In2AlGaO6 in Cm by r2SCAN meta-GGA -> directionally averaged hole effective mass (harmonic mean) 2.300 m_e
TiSiO4 in Pmc21 by DFT-LDA (remark: doubtful) -> directionally averaged hole effective mass (harmonic mean) 1.563 m_e
ordered Hf0.75Zr0.25S2 in P-3m1, atomically thin sheet, 1 layer by GLLB-SC -> directionally averaged hole effective mass (harmonic mean) 0.301 m_e
α-HgI2, atomically thin sheet, 2 layers by GLLB-SC -> directionally averaged hole effective mass (harmonic mean) 0.794 m_e
Cd4S3O in P-43m by DFT (PBEsol) (remark: doubtful: the gap is so narrow that the bands may be inverted) -> directionally averaged hole effective mass (harmonic mean) 0.151 m_e
ScInSi2O7 in C2 by DFT (PBEsol) -> directionally averaged hole effective mass (harmonic mean) 2.231 m_e
Sn3S2Se4 in Cm by r2SCAN meta-GGA -> directionally averaged hole effective mass (harmonic mean) 0.621 m_e
ordered MoS1.5Te0.5 in Cm, atomically thin sheet, 2 layers by PBE+D3(BJ) -> directionally averaged hole effective mass (harmonic mean) 1.956 m_e
Si2P2O in Cmc21 by DFT (PBE) -> directionally averaged hole effective mass (harmonic mean) 0.868 m_e, polycrystalline shear modulus in the Voigt-Reuss-Hill approximation 36.55 GPa, modulus of elasticity (Hill average) 83.06 GPa
ordered MoS1.5Se0.5 in C2/m by GLLB-SC -> directionally averaged hole effective mass (harmonic mean) 0.796 m_e
Rb2LiInCl6 in R-3m by DFT (PBEsol) -> directionally averaged hole effective mass (harmonic mean) 1.480 m_e
ordered Sn0.0625Si0.4375Ge0.5 in F-43m by DFT (PBE) -> directionally averaged hole effective mass (harmonic mean) 0.115 m_e